Compound & Space group & Functional & Electron effective mass [m_e] \\
\hline
Ag2VO2(PO4) & C2/m & r2SCAN & 5.10 \\